compound & case & theory & remark & result \\
\hline
chlorine at the coincidence-lattice interface of iridium (111) with the oxygen-terminated (0001) face of α-quartz SiO$_{2}$ & most favorable segregation site, 1 solute per 0.83 nm², supercell with 13:4 surface cells, rotation angle 13.9°, in-plane strains in SiO$_{2}$ of -0.4% and -0.4% & r²SCAN & an idealized interface, with no sites tried inside the SiO2; the partner has distorted & closest Cl-Ir separation at the solute atom 2.33 angstrom; closest Cl-O separation at the solute atom 2.74 angstrom; Bader charge of the chlorine solute -0.34 e; atomic volume of the Cl solute (Voronoi) 17.6 Å^3 \\
Cl at the CSL interface of Ir(111) with two graphene layers & most stable site, one solute atom per 0.83 nm², matched at 13:16 surface cells, rotated by 13.9°, graphene strained by -0.5% and -0.5% & r2SCAN+rVV10 & an idealized interface, with no sites tried inside the graphene & closest Cl-Ir separation at the solute atom 2.28 angstrom; closest Cl-C separation at the solute atom 2.64 angstrom; Bader charge of the chlorine solute -0.35 e; magnetic moment of the Cl solute (Hirshfeld) 0.00 Bohr magnetons; atomic volume of the Cl solute (Voronoi) 16.6 Å^3 \\